Q: What does PBE0 give for S on O's site next to interstitial N in monoclinic HfO2 (P21/c) (remark: S_O–N_i(-3) may not be converged; S_O–N_i can rearrange into a lower defect; N_i(-3) can rearrange into a lower defect; the host may rearrange around N_i(-3); N_i can rearrange into a lower defect; a level of S_O–N_i may be missing)?
A: The pairing energy (positive = bound) for S_O× + N_i′′′ ⇌ (S_O–N_i)′′′ is 0.44 eV.